crystal, symmetry, theory, result
EuRhIn2, Cmcm, r2SCAN, shortest Rh–In distance 2.79 Å; shortest Eu–Rh distance 2.89 Å
CaCuIn₅, "P4/mmm, No. 123", r2SCAN, shortest Cu–In distance 2.78 Å; In–In nearest-neighbor distance 3.00 Å; shortest Ca–In distance 3.26 Å
Eu₂O₆SbYb, "P2₁/c, No. 14", r2SCAN, shortest Sb–O distance 1.99 Å; shortest Yb–O distance 2.25 Å; shortest Eu–O distance 2.44 Å
β-ditantalum hydride, -, r2SCAN, shortest Ta–H distance 1.93 Å
AlGaPt, "F4̄3m, No. 216", r2SCAN, shortest Pt–Al distance 2.56 Å; shortest Pt–Ga distance 2.56 Å
C₁₅H₁₃Br₂ClN₂O₃, "P1̄, No. 2", r²SCAN+rVV10, shortest C–Cl distance 1.74 Å; shortest C–Br distance 1.89 Å
CuHfSnZn, "Pmmm, No. 47", r2SCAN, shortest Cu–Sn distance 2.88 Å; shortest Hf–Zn distance 2.88 Å
Ca₂Cu₃Ga₄Pt, "P4̄m2, No. 115", r2SCAN, shortest Cu–Ga distance 2.43 Å; shortest Pt–Ga distance 2.49 Å; shortest Ca–Cu distance 3.13 Å
Al₂B₂Co₅Ga, "P4/mbm, No. 127", r2SCAN, shortest Co–B distance 1.99 Å; shortest Co–Ga distance 2.39 Å; shortest Al–B distance 2.41 Å
AmO₆Sr₂V, "Fm3̄m, No. 225", r2SCAN, shortest V–O distance 1.90 Å; shortest Am–O distance 2.20 Å; shortest Sr–O distance 2.90 Å
Au₃Hf₂Rh, "P4mm, No. 99", r2SCAN, shortest Hf–Au distance 2.80 Å; shortest Hf–Rh distance 2.80 Å; shortest Rh–Au distance 2.83 Å; Au–Au nearest-neighbor distance 2.86 Å
Ge₅La, "Immm, No. 71", r2SCAN, Ge–Ge nearest-neighbor distance 2.50 Å; shortest La–Ge distance 3.17 Å
NpRb₃Se₆V₂, "C2/m, No. 12", r²SCAN+rVV10, shortest V–Se distance 2.65 Å; shortest Np–Se distance 2.83 Å; shortest Rb–Se distance 3.29 Å
K₄MgO₁₂U₃, "Im3̄m, No. 229", r2SCAN, shortest U–O distance 1.98 Å; shortest Mg–O distance 2.25 Å; shortest K–O distance 2.99 Å
Ca₂Pt, "Fm3̄m, No. 225", r2SCAN, shortest Ca–Pt distance 3.00 Å
HO₃Sb, "Fdd2, No. 43", r2SCAN, shortest O–H distance 0.97 Å; shortest Sb–O distance 1.92 Å